La2OS2, (010) film, about 8 Å thick (on the ordered crystal's own axes), with Te for the outermost S | PBEsol+D3(BJ) | electron affinity 3.79 eV
GaS₂ (space group No. 2), sheet, 3-layer slab | rSCAN | electron affinity 3.90 eV
BaNiF6 (space group R-3m), (11-20) surface, 3.7 Å film | r2SCAN+rVV10 | electron affinity 6.61 eV
KAgSe (space group P4/nmm), (100) surface, 8.9 Å film | r2SCAN+D3(BJ)-ATM | electron affinity 2.52 eV
PdTl2F6 (space group P-3m1), (10-11) surface, 10.4 Å film | HLE16 | electron affinity 7.72 eV
RaO (space group Fm-3m), (110) surface, 22.1 Å film | SCAN+rVV10 | electron affinity 1.08 eV
VMoNbS₆, neutral Vac_S (next to 1 Mo and 2 Nb) in a sheet, supercell size: 27 atoms | hybrid DFT (HSE06) (remark: doubtful) | electron affinity 5.96 eV
AlBN₂ (112̄0) (space group No. 160), 8.5 Å thick film | vdW-DF-cx | electron affinity 2.72 eV
perite PbBiO₂Cl (110), 5.1 Å thick film | DFT (PBEsol) | electron affinity 2.67 eV
Ba₄SSe₃ (112̄0) (space group No. 166), 9.2 Å thick film | DFT-LDA | electron affinity 1.62 eV
CsZnInP2 (space group C2/m), (010) surface, 4.2 Å film | hybrid DFT (HSE06) | electron affinity 2.20 eV
Cs₂PdHgCl₆ (100) (space group No. 139), 7.4 Å thick film | DFT (PBEsol) | electron affinity 4.38 eV
Cd₂SeTe (110) (space group No. 31), 8.0 Å thick film | TPSS | electron affinity 4.27 eV
Ca2PtO4 (space group Pbam), (100) surface, 8.6 Å film | SCAN+rVV10 | electron affinity 3.88 eV
RbAgF₂ (101̄0) (space group No. 166), 7.1 Å thick film | TASK | electron affinity 1.82 eV
CdTe (100) (space group No. 59), 11.5 Å thick film | DFT (r2SCAN) | electron affinity 3.91 eV [observed: CdTe (zinc blende, F-43m): electron affinity = 4.3 eV]
SnSe₃ (100) (space group No. 11), 11.2 Å thick film | hybrid DFT (HSE06) | electron affinity 4.44 eV
Al₂Ge₂O₇ (010) (space group No. 14), 9.6 Å thick film | hybrid DFT (HSE06) | electron affinity 4.15 eV
FrCrSe₂ (112̄0) (space group No. 166), 7.7 Å thick film | HISS | electron affinity 2.61 eV
hexagonal delafossite YCuO₂ (112̄0), 5.3 Å thick film | r2SCAN+D3(BJ) | electron affinity 1.73 eV
MgBiS₂Br (100) (space group No. 12), 6.3 Å thick film | hybrid DFT (HSE06) | electron affinity 3.77 eV
GeSi₂O₆ (010) (space group No. 15), 11.1 Å thick film | HISS | electron affinity 3.04 eV
CdBr₂ (space group No. 166), sheet, 1 layer thick | HSE06+D3 | electron affinity 3.55 eV
Sc₂S₃ (001) (space group No. 70), 10.9 Å thick film | DFT (PBEsol) | electron affinity 4.22 eV